First-principles data

| Formula | Symmetry | Functional | Remark | Energy of formation [eV per atom] |
|---|---|---|---|---|
| Cs$_{3}$K$_{2}$AuAs$_{2}$ | R$\bar{3}$m, no. 166 | r2SCAN+SOC | doubtful: it includes the strain energy of another functional's geometry | -0.6 |